First-principles data

intermetallic CuSn₂ (Pnma, #62); SG4; near-Fermi-level density of states (DOS, window half-width ≈ 0.4 eV) 0.402 states/eV per atom
strontium lead germanide (Sr₂PbGe₂) (Cmmm, #65), neutral antisite Ge on the Pb sublattice, 30-atom host supercell; PBEsol; near-Fermi-level density of states (DOS, window half-width ≈ 0.4 eV) 0.408 states/eV per atom
Ag9AuSn4 (P-1), close pair; r2SCAN; near-Fermi-level density of states (DOS, window half-width ≈ 0.4 eV) 0.296 states/eV per atom; pair interaction energy (negative = attractive) 0.046 eV
Cr5B6 (Cmmm); LDA; near-Fermi-level density of states (DOS, window half-width ≈ 0.4 eV) 0.658 states/eV per atom
Zr4FeGa (P4/mcc), neutral C interstitial, 24-atom cell; LDA; near-Fermi-level density of states (DOS, window half-width ≈ 0.4 eV) 1.128 states/eV per atom
lanthanum gallium antimonide (La₄GaSb) (C2/c, #15); r2SCAN+SOC; near-Fermi-level density of states (DOS, window half-width ≈ 0.4 eV) 1.001 states/eV per atom
gold copper germanide (Au₃Cu₂Ge) (P4/mmm, #123); r2SCAN+SOC; near-Fermi-level density of states (DOS, window half-width ≈ 0.4 eV) 0.321 states/eV per atom
titanium rhodium nickel antimonide (Ti₂RhNiSb₂) (R3m, #160); HSE06; near-Fermi-level density of states (DOS, window half-width ≈ 0.4 eV) 0.480 states/eV per atom
Ge1 Si5 W3 (Fmm2, #42), substitutional Nb on the W site (next to 3 Ge and 7 Si), with 8.33% niobium; r2SCAN; near-Fermi-level density of states (DOS, window half-width ≈ 0.4 eV) 0.168 states/eV per atom
intermetallic Cr₄Ga (I4/m, #87); r2SCAN; near-Fermi-level density of states (DOS, window half-width ≈ 0.4 eV) 0.631 states/eV per atom
titanium telluride (Ti₃Te₂) (I4/mmm, #139), neutral antisite Te on the Ti sublattice (9-fold site), 45-atom host supercell; HSE06+D3(BJ); near-Fermi-level density of states (DOS, window half-width ≈ 0.4 eV) 0.470 states/eV per atom
intermetallic Ca₃Ga₅ (P2₁/m, #11); r2SCAN+D3(BJ)-ATM; near-Fermi-level density of states (DOS, window half-width ≈ 0.4 eV) 0.266 states/eV per atom